1. tetragonal Mg3Zn2Te5 (space group I-4m2, #119), +2.25% uniaxial strain along [001]: r2SCAN meta-GGA relative permittivity εr (electronic contribution, averaged over directions) 5.977, direction-averaged n(0) 2.445
2. rhombohedral LiLuS2 (space group R-3m, #166): DFT (PBEsol) relative permittivity εr (electronic contribution, averaged over directions) 6.308, direction-averaged n(0) 2.511, Δn (ne − no) -0.265